DFT results

With r²SCAN, we obtain for Sn2Pb3Se2Te3 [R3m] (-1.6% uniaxial strain along [1-100]) a lattice parameter c of 55.13 Å, a theoretical density of 7.393 g/cm³, a mean nearest-neighbour distance of 3.103 Å, a minimum distance from Se to its nearest neighbors of 2.994 Å and a maximum first-shell Se–neighbour separation r_max of 3.119 Å.